Simulation summary

Crystal & Case & Method & Remark & Result \\
\hline
gaseous InBr3 & name: indium tribromide & ωB97M-V without VV10//ωB97X-D3(BJ) & - & μ_tot 0.01 D \\
gaseous Pd(acac) & name: (acetylacetonato)palladium & ωB97M-V without VV10//ωB97X-D3(BJ) & - & μ_tot 0.04 D \\
gaseous CoO2 & name: cobalt dioxide & ωB97M-V without VV10//ωB97X-D3(BJ) & a ground state's spin is unsure; spin-contaminated & μ_tot 0.12 D \\
gaseous GaMe3(OH2) & name: aquatrimethylgallium & ωB97M-V without VV10//ωB97X-D3(BJ) & - & μ_tot 3.00 D \\
isolated neutral Mg–Ge diatomic system & lowest-lying state found, taken as positive with the positive pole at Ge & scalar-relativistic r2SCAN & - & dipole moment μ at an interatomic distance of 0.5 Å 1.34 D; dipole moment μ at an interatomic distance of 0.6 Å 0.65 D; dipole moment μ at an interatomic distance of 0.7 Å -2.81 D; dipole moment μ at an interatomic distance of 0.8 Å -3.02 D; dipole moment μ at an interatomic distance of 0.9 Å -0.84 D; dipole moment μ at an interatomic distance of 1 Å -1.05 D \\
isolated neutral Te–Ta diatomic system & lowest-lying state found, taken as positive with the positive pole at Ta & scalar-relativistic r2SCAN & - & dipole moment μ at an interatomic distance of 0.9 Å 0.08 D; dipole moment μ at an interatomic distance of 1 Å 0.13 D; dipole moment μ at an interatomic distance of 1.1 Å 0.21 D; dipole moment μ at an interatomic distance of 1.2 Å -0.68 D; dipole moment μ at an interatomic distance of 1.3 Å -0.56 D; dipole moment μ at an interatomic distance of 1.4 Å -0.90 D \\
gaseous BCl(OiPr) & name: chloro(isopropoxo)boron & ωB97M-V without VV10//ωB97X-D3(BJ) & - & μ_tot 2.92 D \\
isolated neutral Ne–Ta diatomic system & lowest-lying state found, taken as positive with the positive pole at Ta & scalar-relativistic r2SCAN & - & dipole moment μ at an interatomic distance of 0.25 Å -1.68 D; dipole moment μ at an interatomic distance of 0.3 Å 0.79 D; dipole moment μ at an interatomic distance of 0.35 Å -1.07 D; dipole moment μ at an interatomic distance of 0.4 Å -1.65 D; dipole moment μ at an interatomic distance of 0.45 Å -2.19 D; dipole moment μ at an interatomic distance of 0.5 Å -3.03 D \\
gaseous TeH(tBu) & name: (tert-butyl)hydridotellurium & ωB97M-V without VV10//ωB97X-D3(BJ) & - & μ_tot 1.49 D \\
an isolated pair of neutral Ge and Pb atoms & lowest electronic state found, positive if the Pb end is positive & scalar-relativistic r2SCAN & - & dipole moment μ at an interatomic distance of 1.4 Å 0.67 D; dipole moment μ at an interatomic distance of 1.5 Å 0.74 D; dipole moment μ at an interatomic distance of 1.6 Å 0.79 D; dipole moment μ at an interatomic distance of 1.8 Å 0.88 D; dipole moment μ at an interatomic distance of 2 Å 0.75 D; dipole moment μ at an interatomic distance of 2.2 Å 0.92 D \\
gaseous Pt(MeCp)Me2 & name: dimethyl(methylcyclopentadienyl)platinum & ωB97M-V without VV10//ωB97X-D3(BJ) & - & μ_tot 2.76 D \\
isolated neutral Be–Tc diatomic system & lowest-lying state found, taken as positive with the positive pole at Tc & scalar-relativistic r2SCAN & - & dipole moment μ at an interatomic distance of 0.1 Å 1.10 D; dipole moment μ at an interatomic distance of 0.125 Å 1.06 D; dipole moment μ at an interatomic distance of 0.15 Å 1.02 D; dipole moment μ at an interatomic distance of 0.2 Å 1.03 D; dipole moment μ at an interatomic distance of 0.25 Å 1.13 D; dipole moment μ at an interatomic distance of 0.3 Å 1.09 D \\
gaseous GeH3SiHCl2 & - & ωB97X-D3(BJ) & - & μ_tot 1.48 D \\
isolated neutral Ge–Tl diatomic system & lowest-lying state found, taken as positive with the positive pole at Tl & scalar-relativistic r2SCAN & - & dipole moment μ at an interatomic distance of 0.35 Å -2.29 D; dipole moment μ at an interatomic distance of 0.4 Å -3.65 D; dipole moment μ at an interatomic distance of 0.45 Å -3.10 D; dipole moment μ at an interatomic distance of 0.5 Å 1.01 D; dipole moment μ at an interatomic distance of 0.6 Å 2.61 D; dipole moment μ at an interatomic distance of 0.7 Å -0.08 D \\
isolated neutral B–C diatomic system & lowest-lying state found, taken as positive with the positive pole at C & scalar-relativistic r2SCAN & - & dipole moment μ at an interatomic distance of 0.05 Å 0.10 D; dipole moment μ at an interatomic distance of 0.07 Å 0.26 D; dipole moment μ at an interatomic distance of 0.1 Å 0.89 D; dipole moment μ at an interatomic distance of 0.125 Å 2.56 D; dipole moment μ at an interatomic distance of 0.15 Å 5.80 D; dipole moment μ at an interatomic distance of 0.2 Å 1.72 D \\
gaseous TiCl3Br & - & PBE0-D3(BJ) & - & molecular dipole 0.22 D; energy of the highest occupied molecular orbital -9.16 eV; calculated frontier orbital energy gap 5.48 eV; ZPE 14.2 kJ/mol; entropy at 298 K and standard pressure 372 J/(mol K); harmonic IR peak position of the most intense band 507 cm-1 \\
gaseous Bi(SH)3 & name: tris(sulfanyl)bismuth & ωB97M-V without VV10//ωB97X-D3(BJ) & - & μ_tot 2.86 D \\
gaseous SnMe3(dmae) & dmae: 2-dimethylaminoethoxo & PBE0-D3(BJ) & - & molecular dipole 2.39 D; energy of the highest occupied molecular orbital -6.43 eV; calculated frontier orbital energy gap 6.06 eV; ZPE 662.6 kJ/mol; entropy at 298 K and standard pressure 529 J/(mol K); harmonic IR peak position of the most intense band 2956 cm-1 \\
gaseous Cu2(C15H28N3)2 (C15H28N3 has SMILES CN(C)C(=NC1CCCCC1)[N-]C1CCCCC1) & from the crystal with space group P-1, 2 formula units per primitive cell & rev-vdW-DF2 & - & total dipole moment μ_tot 0.00 D; average Cu-N bond distance 1.871 angstrom; mean bridged Cu-Cu distance 2.422 Å \\
gaseous GaH(C2H5)2 & - & ωB97X-D3(BJ) & - & μ_tot 0.68 D \\
gaseous [ZnCl2]2 & name: zinc dichloride dimer & ωB97M-V without VV10//ωB97X-D3(BJ) & - & μ_tot 0.08 D \\
gaseous InCl(OH)2 & name: chlorodihydroxoindium & ωB97M-V without VV10//ωB97X-D3(BJ) & - & μ_tot 0.85 D \\
gaseous Mo(vinyl)F5 & - & PBE0-D3(BJ) & - & molecular dipole 3.01 D; energy of the highest occupied molecular orbital -9.13 eV; calculated frontier orbital energy gap 4.36 eV; ZPE 143.6 kJ/mol; entropy at 298 K and standard pressure 400 J/(mol K); harmonic IR peak position of the most intense band 728 cm-1 \\
gaseous SiCl3 & - & PBE0-D3(BJ) & - & molecular dipole 0.56 D; energy of the highest occupied molecular orbital -7.11 eV; calculated frontier orbital energy gap 3.62 eV; ZPE 13.2 kJ/mol; entropy at 298 K and standard pressure 320 J/(mol K); harmonic IR peak position of the most intense band 586 cm-1 \\